LaPdSi (P2$_1$3, no. 198) by GGA-PBEsol -> formation energy -0.92 eV per atom
Co$_2$Ni (I4$_1$/amd, no. 141) by PET-OMat-S (machine-learned potential) -> formation energy 0.00 eV per atom